Simulation summary

RPBE gives Pd₂₀Sb₇ (R-3) (remark: −1.77 eV on another face) a DFT-RPBE ΔΔE_ads(H − O) of -2.04 eV.
RPBE predicts that Ir₃Se₈ (R-3) (remark: −1.67 eV on another face) has a DFT-RPBE ΔΔE_ads(H − O) of -2.59 eV.